DFT results

r2SCAN meta-GGA predicts that wurtzite ZnO alloyed with Mg at 58.3% of the cation sites (stress-free, one quasi-random Mg28Zn20O48 cell) (remark: not checked against measurements) has an a of 3.258 Å and a unit-cell edge c of 5.137 Å. DFT-LDA predicts that Hf-doped rutile TiO2 (1 Hf replacing Ti in 8 formula units) ((001) film at +2% biaxial strain, space group C2, the ideal rutile cell's axes a ≤ b, single domain at 0 K and fixed strain) (remark: the same calculation in r2SCAN+rVV10 missed its lab check; functionals disagree on how polar it is; the cell is polar, so this may be a frozen ferroelectric's response; undoped rutile TiO2 comes out much too soft) has a cross-plane relative permittivity ε_r from the D–E chord between ±1 MV/cm of 197, an induced polarization along the film normal at E = 1 MV/cm of 17.34 μC/cm2 and an out-of-plane energy storage density at 1 MV/cm of 8.37 J/cm³. transition-state theory on rev-vdW-DF2//r2SCAN+rVV10 (no better than guessing on published processes) predicts that the initial uptake of methoxo(methyl)bis(methylcyclopentadienyl)hafnium after the inhibitor acetic acid (100 Pa; a full layer wherever it stays) on bare W(110) surface versus an amorphous Si3N4 surface with 4.3 NH2 per nm² and 4.3 NH per nm² (precursor at 10 Pa) (remark: this method missed its lab check on sticking probabilities; first steps on ideal surfaces, not a film's selectivity; one patch of a glass that a learned potential made; the slab has a lower form; this approach missed its lab check on selectivity; uptake on Si3N4 may be too low; uptake on W(110) is rough) has a log10(R_W(110)/R_Si3N4) for uptake at 150 °C of -28.8, a log10(R_W(110)/R_Si3N4) for uptake at 250 °C of -23.2 and a log10(R_W(110)/R_Si3N4) for uptake at 350 °C of -19.3. HSE06 on r2SCAN+rVV10 geometries predicts that the Ruddlesden-Popper phase Sr4Ti3O10 with 1 Sn substituted for Ti in a cell of 2 formula units (stress-free, space group C2/m) (remark: not checked against measurements) has a calculated energy band gap of 3.49 eV. r2SCAN meta-GGA predicts that a substitutional fluorine impurity (F_O) in an amorphous oxide of Ga and Zn in the atomic ratio 2:1 (charge +1, as a fluoride ion, with F bonded to Ga at 1.89 Å, Ga at 1.95 Å) (remark: a learned potential made the glass) has a harmonic wavenumber of the highest localised defect vibration (host immobilised) of 455 cm⁻¹ and a Bader effective charge of that F of -0.77 e. r2SCAN-D4//ωB97X-D3(BJ) predicts that gaseous BBr3 (name: boron tribromide) has an adiabatic ionization energy of 10.14 eV. ωB97X-D3(BJ) gives gaseous ZrCl4(C2H4)⁺ (doublet, in loosely held pieces, cation of: tetrachloro(ethylene)zirconium) (remark: DFT may falsely share the charge between the ion's pieces) a Hirshfeld charge on Zr of 0.69 e, a least positive Hirshfeld charge at a single Cl center of -0.11 e, a most positive Hirshfeld charge on a single Cl atom of 0.01 e, a Hirshfeld spin on Zr of 0.02, a minimum Hirshfeld spin population on any Cl atom of 0.00 and a highest Hirshfeld spin population among the chlorine atoms of 0.24. ωB97X-D3(BJ) gives gaseous Cu(acac)(NH3) (name: (acetylacetonato)(ammine)copper) a distance from the Cu centre to the nearest ligand O atom of 1.890 Å, a longest centre–ligand distance r_max(Cu–O) of 2.142 Å, a Cu–N separation of 1.975 Å, a smallest ∠(N–Cu–O) of 93 degrees, a widest N–Cu–O angle of 170 degrees and an angle between two Cu–O bonds of 97 degrees.